Simulation summary

oxygen outdiffusion at the iridium (100) surface (1.7 O atoms/nm², from the most stable subsurface site within 2.15 Å of the surface to the most stable surface site) was studied in BEEF-vdW + harmonic transition-state theory on rescaled rev-vdW-DF2 geometries and vibrations (remark: the same calculation in rev-vdW-DF2 missed its lab check; the real surface reconstructs, unlike this one), where its decimal logarithm of the rate constant k in reciprocal seconds at 200 °C equals 12.5, its decimal logarithm of the rate constant k in reciprocal seconds at 300 °C equals 12.6 and its decimal logarithm of the rate constant k in reciprocal seconds at 400 °C equals 12.7. Within RPBE + harmonic transition-state theory on rescaled rev-vdW-DF2 geometries and vibrations, N diffusion toward the bulk at the Rh(100) surface (most weakly bound atom of a 10.4 atoms/nm² N adlayer (6 per cell), the rest remaining adsorbed, from its most stable subsurface site within 2.15 Å of the surface to its most stable site at a depth of 2.15–4.3 Å) (remark: not checked against measurements; a whole plane shifted sideways, so it may depend on the slab's size; metastable, as a structure with one of the layer's atoms under the surface lies lower) is found to have a decimal logarithm of the rate constant k in reciprocal seconds at 200 °C of 4.8, a decimal logarithm of the rate constant k in reciprocal seconds at 300 °C of 6.2 and a decimal logarithm of the rate constant k in reciprocal seconds at 400 °C of 7.3. Within transition-state theory on r2SCAN+rVV10, the reaction Si-O + NH3 → Si-NH2 + H-O of one molecule with one Si-O bond in glassy CaMgSi2O6 (at one 1.62 Å bond picked for a low transition state, with the attacked Si bonded to 4 O, and the leaving O to 1 Si, 2 Mg and 1 Ca at angles of 77°, 96° and 147° to the bond) (remark: not checked against measurements; a learned potential made the glass; other bonds change too; may be several orders of magnitude too high; the search is unsure in glasses with a metal; the highest of 3 saddles; includes the molecule's move from another atom, where it may react more easily; rough, as the saddle's unstable mode wasn't resolved; the attacked bond doesn't fully break; no tunnelling or back reaction) is found to have a log10 of the rate constant in s⁻¹ from the pre-reaction complex at 25 °C of -12.0. Within rev-vdW-DF2 + harmonic transition-state theory, diffusion of subsurface N toward the Si-terminated PtSi(011) surface (b < a < c, N coverage 1.3 nm⁻², from the lowest-energy site at 2.37–4.73 Å depth to that at ≤ 2.37 Å) (remark: not checked against measurements) is found to have a decimal logarithm of the rate constant k in reciprocal seconds at 200 °C of 3.6, a decimal logarithm of the rate constant k in reciprocal seconds at 300 °C of 5.3 and a decimal logarithm of the rate constant k in reciprocal seconds at 400 °C of 6.5. the inward O diffusion step at the RuAl(110) surface terminated by Al and Ru (most weakly bound atom of a 10.5 atoms/nm² O adlayer (8 per cell), the rest remaining adsorbed, from its most stable subsurface site within 2.15 Å of the surface to its most stable site at a depth of 2.15–4.3 Å) was studied in r2SCAN+rVV10 + harmonic transition-state theory on rescaled rev-vdW-DF2 geometries and vibrations (remark: not checked against measurements; the slab may have a lower magnetic state), where its decimal logarithm of the rate constant k in reciprocal seconds at 200 °C equals -9.7, its decimal logarithm of the rate constant k in reciprocal seconds at 300 °C equals -5.7 and its decimal logarithm of the rate constant k in reciprocal seconds at 400 °C equals -3.0. Within rev-vdW-DF2 + harmonic transition-state theory, nitrogen outdiffusion at the ruthenium (10-11) surface (least strongly bound atom of the N adlayer (4.5 nm⁻², 3 per cell), from its lowest-energy site within 2.15 Å below the surface to its lowest-energy adsorption site, other adatoms remaining on the surface) (remark: not checked against measurements; almost no barrier, so only a formal rate) is found to have a decimal logarithm of the rate constant k in reciprocal seconds at 200 °C of 12.7, a decimal logarithm of the rate constant k in reciprocal seconds at 300 °C of 12.8 and a decimal logarithm of the rate constant k in reciprocal seconds at 400 °C of 12.8. inward diffusion of O at the Al-terminated NiAl(100) surface (1.5 O atoms/nm², from its most stable site on the surface to that up to 2.15 Å deep) was studied in RPBE + harmonic transition-state theory on rescaled rev-vdW-DF2 geometries and vibrations (remark: not checked against measurements; run without spin, though it may be magnetic), where its decimal logarithm of the rate constant k in reciprocal seconds at 200 °C equals -23.9, its decimal logarithm of the rate constant k in reciprocal seconds at 300 °C equals -17.5 and its decimal logarithm of the rate constant k in reciprocal seconds at 400 °C equals -12.9. O migration toward the surface in the Al-terminated γ-TiAl(110) slab (indices of the four-atom cell, the most weakly bound atom of an adsorbed layer of 10.2 O atoms/nm² (7 per cell), with the others left on the surface, from its most stable site 2.15 to 5 Å deep to that up to 2.15 Å deep) was studied in BEEF-vdW + harmonic transition-state theory on rescaled rev-vdW-DF2 geometries and vibrations (remark: not checked against measurements), where its decimal logarithm of the rate constant k in reciprocal seconds at 200 °C equals 3.9, its decimal logarithm of the rate constant k in reciprocal seconds at 300 °C equals 5.5 and its decimal logarithm of the rate constant k in reciprocal seconds at 400 °C equals 6.6. Within r2SCAN+rVV10 + harmonic transition-state theory on rescaled rev-vdW-DF2 geometries and vibrations, diffusion of subsurface F toward the Si-terminated IrSi(011) surface (axis convention b < a < c, θ(F) = 1.3 nm⁻², hop from the preferred site 0–2.15 Å deep to the preferred adsorption site) (remark: not checked against measurements; a host atom moved far off its site; the saddle leads to a state with a displaced host atom) is found to have a decimal logarithm of the rate constant k in reciprocal seconds at 200 °C of -6.1, a decimal logarithm of the rate constant k in reciprocal seconds at 300 °C of -2.8 and a decimal logarithm of the rate constant k in reciprocal seconds at 400 °C of -0.5. inward diffusion of Cl at the Co/Si-terminated CoSi2(110) surface (1.2 Cl atoms/nm², from its most stable site on the surface to that up to 2.15 Å deep) was studied in rev-vdW-DF2 + harmonic transition-state theory (remark: not checked against measurements; a lower route may have been missed; the saddle leads to a state with a displaced host atom), where its decimal logarithm of the rate constant k in reciprocal seconds at 200 °C equals -54.6, its decimal logarithm of the rate constant k in reciprocal seconds at 300 °C equals -43.0 and its decimal logarithm of the rate constant k in reciprocal seconds at 400 °C equals -34.8. Within transition-state theory on r2SCAN+rVV10, the reaction Si-O + H2S → Si-SH + H-O of one molecule with one Si-O bond in glassy HfSiO4 (for one representative 1.62 Å Si–O bond, attacked Si coordinated by 4 O, leaving O by 2 Si, Si–O–Si angle 138°) (remark: not checked against measurements; a learned potential made the glass; may be several orders of magnitude too high; the search is unsure in glasses with a metal; no tunnelling or back reaction) is found to have a log10 of the rate constant in s⁻¹ from the pre-reaction complex at 25 °C of -28.3 and a base-10 logarithm of the per-bond reaction rate in s⁻¹ under equilibrium with the gas phase (p = 1 bar, T = 25 °C) of -38.0. outward diffusion of B at the W(110) surface (1.8 B atoms/nm², from its most stable site 2.15 to 4.3 Å deep to that up to 2.15 Å deep) was studied in rev-vdW-DF2 + harmonic transition-state theory (remark: not checked against measurements), where its decimal logarithm of the rate constant k in reciprocal seconds at 200 °C equals -4.5, its decimal logarithm of the rate constant k in reciprocal seconds at 300 °C equals -1.4 and its decimal logarithm of the rate constant k in reciprocal seconds at 400 °C equals 0.8. inward hopping of N atoms at the stepped (321) facet of Mo (most weakly bound atom of a 10.8 atoms/nm² N adlayer (6 per cell), the rest remaining adsorbed, from its most stable subsurface site within 2.15 Å of the surface to its most stable site at a depth of 2.15–4.3 Å) was studied in RPBE + harmonic transition-state theory on rescaled rev-vdW-DF2 geometries and vibrations (remark: not checked against measurements; metastable, as a structure with another adatom moved lies lower; a whole plane shifted sideways, so it may depend on the slab's size), where its decimal logarithm of the rate constant k in reciprocal seconds at 200 °C equals -5.3, its decimal logarithm of the rate constant k in reciprocal seconds at 300 °C equals -2.1 and its decimal logarithm of the rate constant k in reciprocal seconds at 400 °C equals 0.2. Within transition-state theory on r2SCAN+rVV10, the reaction Si-O + HCl → Si-Cl + H-O of one molecule with one Si-O bond in SiOₓ (amorphous, x = 1.75, cell formula Si40O70) (for one representative 1.62 Å Si–O bond, attacked Si coordinated by 4 O, leaving O by 2 Si, Si–O–Si angle 127°) (remark: not checked against measurements; the glass is a bond-switching model; may be several orders of magnitude too high; rough, as the saddle's unstable mode wasn't resolved; no tunnelling or back reaction) is found to have a log10 of the rate constant in s⁻¹ from the pre-reaction complex at 25 °C of -20.3 and a base-10 logarithm of the per-bond reaction rate in s⁻¹ under equilibrium with the gas phase (p = 1 bar, T = 25 °C) of -23.5. Within transition-state theory on r2SCAN+rVV10, the reaction Si-C + HCl → Si-Cl + H-C of one molecule with one Si-C bond in amorphous silicon oxycarbide with 9% C and no H (modelled as Si42C10O64) (at one 1.89 Å bond picked as typical, with the attacked Si bonded to 2 O and 2 C, and the leaving C to 4 Si at angles of 82°, 112° and 120° to the bond) (remark: not checked against measurements; the glass is a bond-switching model; may be several orders of magnitude too high; no tunnelling or back reaction) is found to have a log10 of the rate constant in s⁻¹ from the pre-reaction complex at 25 °C of -41.5 and a base-10 logarithm of the per-bond reaction rate in s⁻¹ under equilibrium with the gas phase (p = 1 bar, T = 25 °C) of -41.8. Within RPBE + harmonic transition-state theory on rescaled rev-vdW-DF2 geometries and vibrations, inward diffusion of P at the Pt(111) surface (2.1 P atoms/nm², from its most stable site on the surface to that up to 2.15 Å deep) (remark: not checked against measurements; the highest saddle may be that of a move along the surface) is found to have a decimal logarithm of the rate constant k in reciprocal seconds at 200 °C of -1.2, a decimal logarithm of the rate constant k in reciprocal seconds at 300 °C of 1.2 and a decimal logarithm of the rate constant k in reciprocal seconds at 400 °C of 2.9. diffusion of subsurface N toward the Si-terminated NbSi2(10-12) surface (least strongly bound atom of the N adlayer (4.9 nm⁻², 5 per cell), from its lowest-energy site within 2.15 Å below the surface to its lowest-energy adsorption site, other adatoms remaining on the surface) was studied in rev-vdW-DF2 + harmonic transition-state theory (remark: not checked against measurements), where its decimal logarithm of the rate constant k in reciprocal seconds at 200 °C equals 6.8, its decimal logarithm of the rate constant k in reciprocal seconds at 300 °C equals 7.9 and its decimal logarithm of the rate constant k in reciprocal seconds at 400 °C equals 8.7. Within transition-state theory on r2SCAN+rVV10, the reaction Si-Si + HCl → Si-Cl + H-Si of one molecule with one Si-Si bond in hydrogenated amorphous silicon (a-Si:H) containing 10% hydrogen (H12Si108 supercell) (typical single bond, r = 2.29 Å, attacked Si (1 H, 3 Si), leaving Si (4 Si, at 103°, 113° and 123° to the bond)) (remark: not checked against measurements; a learned potential made the glass; may be several orders of magnitude too high; the attacked bond doesn't fully break; no tunnelling or back reaction) is found to have a log10 of the rate constant in s⁻¹ from the pre-reaction complex at 25 °C of 11.0. diffusion of subsurface H toward the Si-terminated Mo3Si(110) surface (outward hop (≤2.15 Å deep → surface) of the weakest-bound H from a 10.3 nm⁻² layer (7 per cell), most stable site to most stable site, other adatoms kept on the surface, no tunneling correction) was studied in r2SCAN+rVV10 + harmonic transition-state theory on rescaled rev-vdW-DF2 geometries and vibrations (remark: not checked against measurements; a lower route may have been missed), where its decimal logarithm of the rate constant k in reciprocal seconds at 200 °C equals 9.2, its decimal logarithm of the rate constant k in reciprocal seconds at 300 °C equals 9.9 and its decimal logarithm of the rate constant k in reciprocal seconds at 400 °C equals 10.4. The reaction Zn-O + NH3 → Zn-NH2 + H-O of one molecule with one Zn-O bond in amorphous InGaZnO4 (at one 1.97 Å bond picked as typical, with the attacked Zn bonded to 5 O, and the leaving O to 1 Zn and 3 In at angles of 92°, 115° and 139° to the bond) was studied in transition-state theory on r2SCAN+rVV10 (remark: not checked against measurements; a learned potential made the glass; other bonds change too; may be several orders of magnitude too high; the search is unsure in glasses with a metal; includes the molecule's move from another atom, where it may react more easily; the attacked bond doesn't fully break; no tunnelling or back reaction), where its log10 of the rate constant in s⁻¹ from the pre-reaction complex at 25 °C equals -18.0. The reaction Si-C + HBr → Si-Br + H-C of one molecule with one Si-C bond in hydrogenated amorphous silicon carbide (SiC:H) with 42% H (modelled as Si40C44H60) (at one 1.89 Å bond picked for a low product, with the attacked Si bonded to 4 C, and the leaving C to 1 H and 3 Si at angles of 84°, 113° and 116° to the bond) was studied in transition-state theory on r2SCAN+rVV10 (remark: not checked against measurements; the glass is a bond-switching model; may be several orders of magnitude too high; no tunnelling or back reaction), where its log10 of the rate constant in s⁻¹ from the pre-reaction complex at 25 °C equals -8.4 and its base-10 logarithm of the per-bond reaction rate in s⁻¹ under equilibrium with the gas phase (p = 1 bar, T = 25 °C) equals -21.3. outdiffusion of atomic nitrogen at the nickel/silicon-terminated NiSi(010) surface (b shortest, c longest (b < a < c), N layer of 10.4 nm⁻², 6 per cell, least tightly bound atom from its most stable site at depth ≤ 2.15 Å to its most stable site on the surface, with the others still on the surface) was studied in r2SCAN+rVV10 + harmonic transition-state theory on rescaled rev-vdW-DF2 geometries and vibrations (remark: not checked against measurements; a host atom moved far off its site; metastable, as a structure with a displaced host atom lies lower; a lower route may have been missed; a lower minimum on the inner side makes the barrier from there higher; the saddle leads to a state with a displaced host atom), where its decimal logarithm of the rate constant k in reciprocal seconds at 200 °C equals 3.3, its decimal logarithm of the rate constant k in reciprocal seconds at 300 °C equals 5.0 and its decimal logarithm of the rate constant k in reciprocal seconds at 400 °C equals 6.2. Within transition-state theory on r2SCAN+rVV10, the reaction S-S + H2 → S-H + H-S of one molecule with one S-S bond in glassy GeS2 (at one 2.06 Å bond picked for a low transition state, for a low product and as typical, with the attacked S bonded to 1 S and 1 Ge, and the leaving S to 1 S and 1 Ge at an angle of 101° to the bond) (remark: not checked against measurements; a learned potential made the glass; other bonds change too; may be several orders of magnitude too high; no tunnelling or back reaction) is found to have a log10 of the rate constant in s⁻¹ from the pre-reaction complex at 25 °C of -24.8 and a base-10 logarithm of the per-bond reaction rate in s⁻¹ under equilibrium with the gas phase (p = 1 bar, T = 25 °C) of -28.0. Within transition-state theory on r2SCAN+rVV10, the reaction Si-O + H2 → Si-H + H-O of one molecule with one Si-O bond in amorphous MgSiO3 (at one 1.68 Å bond picked as typical, with the attacked Si bonded to 4 O, and the leaving O to 2 Si and 1 Mg at angles of 90° and 154° to the bond) (remark: not checked against measurements; a learned potential made the glass; the search is unsure in glasses with a metal; no tunnelling or back reaction) is found to have a log10 of the rate constant in s⁻¹ from the pre-reaction complex at 400 °C of -7.4, a base-10 logarithm of the per-bond reaction rate in s⁻¹ under equilibrium with the gas phase (p = 1 bar, T = 400 °C) of -12.6, a log10 of the rate constant in s⁻¹ from the pre-reaction complex at 900 °C of 0.6 and a base-10 logarithm of the per-bond reaction rate in s⁻¹ under equilibrium with the gas phase (p = 1 bar, T = 900 °C) of -4.4.